Computed values

[HSEsol] AgCl6K2Pd (P4/mnc): mean atomic volume = 24.4 Å³ per atom